DFT results

O vacancy with added N near the amorphous SiO2/amorphous InGaZnO4 interface (model 2), 0.5 Å into the amorphous InGaZnO4 from interface 2
functional: r²SCAN
remark: one site in one model; a metastable level in HSE06; the glass itself may hold the carrier; includes a wider rearrangement of the stack; the same calculation in HSE06 missed its lab check
(+2/+1) charge transition level above the a-InGaZnO4 VBM: 0.58 eV